DFT results

With harmonic transition-state theory on r2SCAN+rVV10//rev-vdW-DF2, we obtain for the reaction SiClCH3* → SiCH3* + Cl* on Si-terminated CoSi2(111) (remark: the same calculation in rev-vdW-DF2 missed its lab check on barriers) a log10 of the forward rate constant in s⁻¹ (200 °C) of 5.3, a log10 of the forward rate constant in s⁻¹ (300 °C) of 6.6, a log10 of the forward rate constant in s⁻¹ (400 °C) of 7.4 and a log10 of the backward rate constant in s⁻¹ (300 °C, per site at unit coverages) of 4.4.

With harmonic transition-state theory on r2SCAN+rVV10//rev-vdW-DF2, we obtain for SiH₂CH₃* dissociation to SiHCH₃* + H* at the (111) surface of nickel (remark: the same calculation in rev-vdW-DF2 missed its lab check on barriers) a log10 of the forward rate constant in s⁻¹ (200 °C) of 12.7, a log10 of the forward rate constant in s⁻¹ (300 °C) of 12.7, a log10 of the forward rate constant in s⁻¹ (400 °C) of 12.8 and a log10 of the backward rate constant in s⁻¹ (300 °C, per site at unit coverages) of 10.8.

Calculations on gaseous MoCl3(OiPr) (name: trichloro(isopropoxo)molybdenum) with ωB97X-D3(BJ) yield a shortest Mo-Cl distance (center to ligand) of 2.242 Å, a longest Mo-Cl distance (center to ligand) of 2.254 Å, a Mo-O distance of 1.826 Å, a smallest Cl-Mo-Cl angle of 104 degrees, a largest Cl-Mo-Cl angle of 109 degrees and a smallest Cl-Mo-O angle of 107 degrees.

With r2SCAN with a full core hole, we obtain for an O atom (neighbours Zn at 1.94 Å (which has 4 O), In at 2.07 Å (5 O), In at 2.19 Å (6 O), Ga at 2.32 Å (5 O)) in amorphous InGaZnO_x (In/Ga/Zn molar ratio 2/1/1) (defect-free, melt-quenched sample 1, broadened by 1 eV, energy scale aligned to the experimental peak of ZnO) (remark: not checked against measurements; a learned potential made the glass) a peak cross-section of the O K-edge absorption (1st of 4 peaks) of 0.98 Mb, a peak cross-section of the O K-edge absorption (2nd of 4 peaks) of 0.68 Mb, a peak cross-section of the O K-edge absorption (3rd of 4 peaks) of 0.75 Mb and a peak cross-section of the O K-edge absorption (4th of 4 peaks) of 0.65 Mb.

Calculations on the exchange reaction IrF₆(g) + SiH₂Cl₂(g) → IrClF₅(g) + SiH₂ClF(g) with ωB97X-D3(BJ) yield a transition-state entropy at 298 K and 1 bar (relative to the separated reactants, quartet path, step 2 of 2) of -119.0 J/(mol K) and a zero-point contribution to the transition-state enthalpy (relative to the separated reactants, quartet path, step 2 of 2) of -1.5 kJ/mol.

With ωB97X-D3(BJ), we obtain for gaseous SnF2Br⁺ (singlet, cation of: bromodifluorotin) a zero-point energy of 0.135 eV.

Calculations on the gas-phase dissociative ionization e⁻ + TeCl(OEt) → Te(OEt) + Cl⁺ + 2 e⁻ with CCSD(T)//ωB97X-D3(BJ) (remark: not checked against measurements) yield a thermochemical threshold energy at 0 K of 15.64 eV.

With HSE06 on r2SCAN geometries, we obtain for an O atom (bonded to 1 In, 1 Ga and 2 Zn; 2.99 Å from the defect) at an O vacancy holding one H (charge -1; as H on metal; the missing O was bonded to 3 In and 1 Ga; nearest metals Ga at 1.7 Å, In at 2.4 Å, In at 2.6 Å, In at 2.9 Å and In at 3.4 Å) in amorphous InGaZnO_x (In/Ga/Zn molar ratio 3/1/1) (remark: such values missed their lab check; a learned potential made the glass; it may ionize in a larger cell; metals trap two of the electrons, and in HSE06 such forms are almost never as stable as charge +1; includes a lasting rearrangement of the glass) a quadrupole coupling C_Q of ¹⁷O of -2.73 MHz.

Calculations on an isolated slab with 6 metal-atom layers built from bulk ferroelectric Pca21 Hf₀.₅Zr₀.₅O₂ in the (001) orientation (polar axis c, Hf and Zr in alternate planes, at -3% biaxial strain, bare, faces named by its polarization as cut) with one-shot HSE06 on r2SCAN+rVV10 orbitals and geometries (remark: not checked against measurements) yield an energy of the equally strained crystal that it was cut from relative to the bulk monoclinic (P21/c) phase without strain of 160.8 meV per cation.

With DFT (r2SCAN), we obtain for WC in #187 (structure type WC, shear plane (0001), shear direction [11̄00], other σij = 0) a volume change (at 1.4% shear strain) of 0.0 %, a volume change (at 3.5% shear strain) of 0.1 %, a volume change (at 7% shear strain) of 0.4 %, a volume change (at 10.5% shear strain) of 0.8 %, a volume change (at 12.2% shear strain) of 1.1 % and a volume change (at 14% shear strain) of 1.4 %.

Calculations on gaseous MoH2F3 (name: trifluorodihydridomolybdenum) with ωB97M-V//ωB97X-D3(BJ) yield a Mo 4d share of the orbital emptied by vertical ionization of 76 %, a F 2p share of the orbital emptied by vertical ionization of 20 %, a share of the orbital emptied by vertical ionization that lies outside the free atoms' occupied shells of 4 % and a root-mean-square radius of the orbital emptied by vertical ionization of 1.2 Å.

With r2SCAN+rVV10//rev-vdW-DF2, we obtain for the dissociation of adsorbed Al(N(CH₃)₂) into Al* and N(CH₃)₂* on W(110) (remark: this method puts whole depositions too far uphill) a reaction energy (each species adsorbed separately) of -0.16 eV.

Calculations on a two-atom system of uncharged N and Re in free space (state: lowest found, energy reference: free atoms) with scalar-relativistic MP2 (remark: not checked against measurements; lacks spin-orbit coupling, which matters here) yield an interaction energy (0.8 Å apart) of 133.1 eV, an interaction energy (0.9 Å apart) of 73.97 eV, an interaction energy (1 Å apart) of 39.89 eV, an interaction energy (1.1 Å apart) of 19.99 eV, an interaction energy (1.2 Å apart) of 7.987 eV and an interaction energy (1.3 Å apart) of 0.661 eV.

Calculations on an O atom (bonded to 3 In and 1 Ga; 3.92 Å from the defect) at interstitial H (charge -1; as a hydroxyl; nearest metals In at 2.5 Å, Zn at 2.6 Å, In at 2.7 Å, In at 2.7 Å and In at 3.0 Å) in amorphous InGaZnO_x (In/Ga/Zn molar ratio 4/1/1) with DFT (r2SCAN) (remark: such values missed their lab check; a learned potential made the glass; it may ionize in a larger cell; metals trap two of the electrons, and in HSE06 such forms are almost never as stable as charge +1; the sign means little, as η is near 1) yield a quadrupole coupling C_Q of ¹⁷O of -1.28 MHz and a field-gradient asymmetry η of 0.95.

Calculations on a freestanding 1.79 nm (100) film of NiSi₂ in #225 (13 atomic planes, both outermost planes Si, [011] transport at 300 K) with DFT (r2SCAN) (remark: not checked against measurements) yield a ballistic conductance per width (Fermi level shifted by -0.2 eV) of 13.8 G₀/nm, a ballistic conductance per width (Fermi level shifted by -0.1 eV) of 13.5 G₀/nm, a ballistic conductance per width (Fermi level shifted by +0.1 eV) of 14.6 G₀/nm and a ballistic conductance per width (Fermi level shifted by +0.2 eV) of 15.5 G₀/nm.

With B2GP-PLYP-D3(BJ)//ωB97X-D3(BJ), we obtain for the gas-phase dissociation TaF4(OtBu) → TaF4 + OtBu (remark: not checked against measurements) a bond dissociation energy at 0 K of 5.01 eV.

Calculations on the reaction MoO2Cl2 → MoOCl2* + O* (dissociative adsorption) on clean Pt(111) (1.07 nm² supercell) with transition-state theory on r2SCAN+rVV10 (remark: this method missed its lab check on barriers; its electronic state is in doubt; other bonds change too) yield a log10 of the rate of crossing the barrier in s⁻¹ (from the gas at 1 Torr, per free site, 300 °C) of 3.9 and a log10 of the rate of crossing the barrier in s⁻¹ (from the gas at 1 Torr, per free site, 400 °C) of 3.4.

With RPBE//rev-vdW-DF2, we obtain for the reaction Mo((CH3)3CN)2Cl2* + H* → Mo((CH3)3CN)2Cl* + HCl* on Mo(110) (remark: this method puts whole depositions too far uphill) a reaction energy (each species adsorbed separately) of 2.15 eV.

Calculations on amorphous Ir65O35 (melt-quenched) with DFT-PBEsol (remark: its elements have begun to separate, so it may depend on the cell's size; a learned potential made the glass) yield a typical distance from O to the nearest O of 2.56 Å, a typical distance from O to the nearest Ir of 1.95 Å and a typical distance from Ir to the nearest Ir of 2.56 Å.

With r2SCAN ΔSCF, we obtain for a Ga atom (neighbours O at 1.83, 1.94, 1.95, 1.98 and 2.01 Å; nearest metal Zn at 3.07 Å) in amorphous InGaZnO_x (In/Ga/Zn molar ratio 4/2/3) (defect-free quenched configuration #5) (remark: not checked against measurements; a learned potential made the glass) a core-level Ga 2p binding-energy shift (relative to its element's mean in the defect-free film) of 0.28 eV.

With PBEsol (partly with r2SCAN force constants) + T-matrix and Boltzmann transport, we obtain for a substitutional germanium impurity at the phosphorus site in zinc-blende BP (defect charge -1, carrier-phonon scattering not included) (remark: the same calculation in r2SCAN missed its lab check on dopants that give free carriers) a threshold defect concentration (lowering the lattice thermal conductivity at 300 K by 10%) of 2.2e+18 cm⁻³ and a threshold defect concentration (lowering the lattice thermal conductivity at 300 K by 50%) of 5.1e+19 cm⁻³.

With optB88-vdW//rev-vdW-DF2, we obtain for NH₂N* dissociation to NHN* + H* at the (0001) surface of ruthenium (remark: the same calculation in rev-vdW-DF2 missed its lab check) an activation barrier from the adsorbed reactant of 1.12 eV.

With rev-vdW-DF2, we obtain for SiBrI₃ adsorbed on the Si-terminated TiSi(210) surface (b < c < a) (remark: this method missed its lab check on binding energies; an adsorbate has partly split; some starts fell apart, so it may be short-lived) a harmonic free energy of adsorption at 10 Pa (200 °C) of -1.08 eV, a harmonic free energy of adsorption at 10 Pa (300 °C) of -0.82 eV and a harmonic free energy of adsorption at 10 Pa (400 °C) of -0.57 eV.

With binary-encounter-Bethe (BEB) theory on Hartree-Fock orbitals with an ωB97M-V threshold, we obtain for gaseous SnMeF (name: fluoro(methyl)tin) (remark: not checked against measurements) a peak total electron-impact ionization cross section of 7.65 Å² and an electron energy at the peak of the ionization cross section of 72 eV.